Simulation summary

TaNbC2 in P-6m2 / WC / near-Fermi-level density of states (DOS, window half-width ≈ 0.2 eV) 0.433 states/eV per atom / average electron speed at the Fermi level 6.211 10⁵ m/s